crystal & case & method & remark & ¹⁷O C_Q [MHz] \\
\hline
amorphous In-Ga-Zn-O (In:Ga:Zn = 2:2:1) & O atom (bonded to 2 Ga and 1 Zn; 3.03 Å from the defect) at interstitial H (charge +1; as a hydroxyl; nearest metals Ga at 2.3 Å, Zn at 2.6 Å, Ga at 2.9 Å, In at 3.1 Å and Ga at 3.2 Å) & LAK on r2SCAN geometries & such values missed their lab check; a learned potential made the glass; includes a lasting rearrangement of the glass & 5.11 \\
glassy InGaZnO4 & O atom (bonded to 1 In, 2 Ga and 1 Zn; 3.15 Å from the defect) at an O vacancy (charge 0; the missing O was bonded to 1 In, 1 Ga and 2 Zn; nearest metals Zn at 1.5 Å, Ga at 2.0 Å, Zn at 2.3 Å, In at 2.9 Å and Ga at 3.3 Å) & HSE06 on r2SCAN geometries & such values missed their lab check; a learned potential made the glass & 1.27 \\
amorphous In-Ga-Zn-O (In:Ga:Zn = 2:1:1) & O atom (bonded to 3 In and 1 Ga at 1.87 to 2.36 Å), defect-free, quenched sample 7 & LAK on r2SCAN geometries & such values missed their lab check; a learned potential made the glass & 3.59 \\
amorphous In-Ga-Zn-O (In:Ga:Zn = 3:1:2) & O atom (bonded to 1 In, 1 Ga and 2 Zn at 1.85 to 2.39 Å), defect-free, quenched sample 3 & r2SCAN with semicore states & such values missed their lab check; a learned potential made the glass & -3.82 \\
amorphous In-Ga-Zn-O (In:Ga:Zn = 1:3:2) & O atom (bonded to 1 In, 1 Ga and 2 Zn; 2.45 Å from the defect) at an O vacancy (charge +2; the missing O was bonded to 2 In and 2 Zn; nearest metals In at 2.0 Å, In at 2.2 Å, Zn at 2.7 Å, Zn at 3.2 Å and Zn at 3.7 Å) & LAK on r2SCAN geometries & such values missed their lab check; a learned potential made the glass; the sign means little, as η is near 1 & -3.33 \\